Computed values

r²SCAN+rVV10 run on clean Si(001)-2×1, band of the Ge-H stretch of GeH2 bonded to C and Si (the higher in wavenumber of 2 such; one mode per cell) at the reacting site after the step GeH3CH3(g) → GeH2CH3* + H* (at the two atoms of one dimer (bare Si and bare Si)), 2.4 nm² cell (remark: the product may have lower forms) finished: mean bond length ⟨r⟩ of the stretching bonds = 1.531 angstrom, longitudinal Cartesian force constant between the bonded atoms = 15.5 eV/Å²
DFT-PBEsol run on alpha-cristobalite SiO2 (101) surface carrying 4.9 × 10¹⁴ single silanols/cm², band of the O-H stretch of hydrogen-bonded OH bonded to Si (one mode per cell) at the reacting site before the step O-HfCl3* + H2S → O-HfCl2(SH)* + HCl (earlier: HfCl4 binds at O-H and loses Cl as HCl), A_cell = 1.6 nm² finished: mean bond length ⟨r⟩ of the stretching bonds = 0.985 angstrom
DFT-PBEsol run on OH-terminated amorphous InGaZnO4 (6.9 OH nm⁻²), band of the Ga-O stretch of OH bonded to Ga (the higher in wavenumber of 2 such; one mode per cell) at the reacting site before the step O-ZrCl3* + H2O → O-ZrCl2(OH)* + HCl (earlier: ZrCl4 binds at O-H and loses Cl as HCl), A_cell = 1.2 nm² (remark: one small patch, and a learned potential made the glass; other bonds also changed, which the equation doesn't show) finished: mean bond length ⟨r⟩ of the stretching bonds = 1.786 angstrom
rev-vdW-DF2 run on NH2/NH-terminated β-Si3N4(0001) (6.0 NH2 nm⁻², 6.0 NH nm⁻²), band of the free N-H stretch of hydrogen-bonded NH2 bonded to Hf and Si (the lower in wavenumber of 2 such; one mode per cell) at the reacting site before the step N-H* + N-Hf(NH2)3* → (N)2Hf(NH2)2* + NH3 (earlier: HfCl4 binds at N-H and loses Cl as HCl, then NH3 replaces the grafted group's Cl with NH2, releasing HCl (three times)), A_cell = 1.5 nm² finished: mean bond length ⟨r⟩ of the stretching bonds = 1.028 angstrom
DFT-PBEsol run on bare Ge(100), with buckled dimers (p(2×2)), band of the symmetric C-H stretch of CH3 bonded to N (the higher in wavenumber of 2 such; 2 modes per cell) at the reacting site after the step Hf(NEtMe)4 → Hf(NEtMe)3* + NEtMe*, 1.3 nm² cell (remark: another conformer than in r2SCAN+rVV10; the product may have lower forms) finished: mean bond length ⟨r⟩ of the stretching bonds = 1.108 angstrom
DFT-PBEsol run on bare Mo(110), band of the symmetric N-C stretch of CH3 bonded to N (one mode per cell) at the reacting site before the step NMe2* → MeN=CH2* + H* (earlier: NMe2 is adsorbed alone), 1.1 nm² cell finished: mean bond length ⟨r⟩ of the stretching bonds = 1.464 angstrom